r²SCAN ΔSCF on r²SCAN+rVV10 geometries run on (101) face of alpha-cristobalite SiO2 carrying 4.9 hydroxyls per square nanometre as single silanols, B atom (bonded to 3 F, and to O of the surface) of intact adsorbed BF3, adsorbed at an areal density of 0.61/nm² (remark: its lab check passed, but had no case like this) finished: B 1s core-electron binding energy (CEBE) from the adsorbate-free substrate's vacuum level on a scale anchored to one measured line = 200.70 eV